crystal & space group & system & method & remark & result \\
\hline
tetragonal Pt$_2$CdZn & No. 123 & no grain boundaries, completely diffuse surface scattering, orientation average & PBEsol + a Boltzmann size-effect model & not checked against measurements; its bulk resistivity comes from a calculation that missed its lab check & thin-film resistivity at 295 K and 5 nm thickness 12.8 uOhm cm; thin-film resistivity at 295 K and 10 nm thickness 8.49 uOhm cm; thin-film resistivity at 295 K and 20 nm thickness 6.05 uOhm cm; thin-film resistivity at 295 K and 50 nm thickness 4.40 uOhm cm \\
tetragonal CaPd$_2$P$_2$ & No. 139 & single-crystalline, (111) top surface, I ∥ [1$\bar{1}$0], specularity parameter p = 0 at all surfaces & r2SCAN + a Boltzmann size-effect model & not checked against measurements; its bulk resistivity comes from a calculation that missed its lab check & thin-film resistivity at 295 K and 5 nm thickness 47.8 uOhm cm; thin-film resistivity at 295 K and 10 nm thickness 39.3 uOhm cm; thin-film resistivity at 295 K and 20 nm thickness 34.9 uOhm cm \\
L21 AgAuZn$_2$ & - & (111) single crystal, in-plane transport perpendicular to [10$\bar{1}$], fully diffuse surface scattering (p = 0) & r2SCAN + a Boltzmann size-effect model & not checked against measurements; its bulk resistivity comes from a calculation that missed its lab check & thin-film resistivity at 295 K and 5 nm thickness 15.2 uOhm cm; thin-film resistivity at 295 K and 10 nm thickness 10.9 uOhm cm; thin-film resistivity at 295 K and 20 nm thickness 8.58 uOhm cm \\
cubic ScNi & No. 221 & single-crystalline, (110) top surface, I ∥ [001], specularity parameter p = 0 at all surfaces & r2SCAN + a Boltzmann size-effect model & not checked against measurements; its bulk resistivity comes from a calculation that missed its lab check & thin-film resistivity at 295 K and 5 nm thickness 12.8 uOhm cm; thin-film resistivity at 295 K and 10 nm thickness 10.6 uOhm cm; thin-film resistivity at 295 K and 20 nm thickness 9.42 uOhm cm \\
Al2Ti & Cmmm & (001) top surface, current in that plane and perpendicular to [100], single crystal with fully diffuse surfaces, with the a axis shorter than b & r2SCAN + a Boltzmann size-effect model & not checked against measurements; its bulk resistivity comes from a calculation that missed its lab check & thin-film resistivity at 295 K and 5 nm thickness 32.2 uOhm cm; thin-film resistivity at 295 K and 10 nm thickness 24.7 uOhm cm; thin-film resistivity at 295 K and 20 nm thickness 20.6 uOhm cm \\
full-Heusler LiRhGa$_2$ & - & (111) single crystal, in-plane transport perpendicular to [10$\bar{1}$], fully diffuse surface scattering (p = 0) & r2SCAN + a Boltzmann size-effect model & not checked against measurements; its bulk resistivity comes from a calculation that missed its lab check & thin-film resistivity at 295 K and 5 nm thickness 24.7 uOhm cm; thin-film resistivity at 295 K and 10 nm thickness 20.3 uOhm cm; thin-film resistivity at 295 K and 20 nm thickness 18.3 uOhm cm \\
cubic LiPt$_7$ & No. 225 & no grain boundaries, completely diffuse surface scattering, orientation average & RPBE + a Boltzmann size-effect model & not checked against measurements; its bulk resistivity comes from a calculation that missed its lab check & thin-film resistivity at 295 K and 5 nm thickness 17.4 uOhm cm; thin-film resistivity at 295 K and 10 nm thickness 14.5 uOhm cm; thin-film resistivity at 295 K and 20 nm thickness 13.0 uOhm cm; thin-film resistivity at 295 K and 50 nm thickness 12.1 uOhm cm \\
CsCl-type OsSi & - & (001) single crystal, in-plane transport perpendicular to [100], fully diffuse surface scattering (p = 0) & r2SCAN + a Boltzmann size-effect model & not checked against measurements; its bulk resistivity comes from a calculation that missed its lab check & thin-film resistivity at 295 K and 5 nm thickness 13.2 uOhm cm; thin-film resistivity at 295 K and 10 nm thickness 9.21 uOhm cm; thin-film resistivity at 295 K and 20 nm thickness 6.96 uOhm cm \\